Calculated properties

We ran DFT (r2SCAN) on Bi₂GaInMg₄N₈ (space group Pm) (remark: doubtful) and found that its mean electronic relative permittivity is 6.927 and its long-wavelength refractive index (mean over directions) is 2.632.
When Al₂GaLuO₆ (space group R3m) is calculated with r²SCAN+D3(BJ)-ATM, the mean electronic relative permittivity is 3.610, the long-wavelength refractive index (mean over directions) is 1.900 and the birefringence (extraordinary less ordinary index) is -0.049.
We ran DFT-PBEsol on AlInLi₂Te₄ (space group I4̄) and found that its mean electronic relative permittivity is 6.858 and its long-wavelength refractive index (mean over directions) is 2.619.
When TaBiSr₂O₆ (space group R3̄) is calculated with DFT (r2SCAN), the mean electronic relative permittivity is 4.989, the long-wavelength refractive index (mean over directions) is 2.234 and the birefringence (extraordinary less ordinary index) is -0.036.